TiHfCaBaO6 (space group I-4, tetragonal), -4.5% biaxial strain in the (001) plane, other dimensions held by DFT-LDA => mean distance to the closest neighbouring atom 2.029 Å, shortest Ti–X distance (X in the first shell) 1.883 Å, longest Ti bond length in the first coordination shell 1.970 Å